Simulation summary

Calculations on a surface Al atom (bonded to 3 N, and to F of the adsorbate; 0.1 Å below the adsorbate-free surface's top heavy atom) beside intact adsorbed octafluorocyclobutane on bare, unpassivated (10-10) AlN (adsorbate coverage of 1.08 per nm²) with r2SCAN+rVV10 yield a shortest Al–N bond of 1.77 Å, a longest Al–N bond of 1.85 Å and a bond length between surface Al and adsorbate F of 2.15 Å.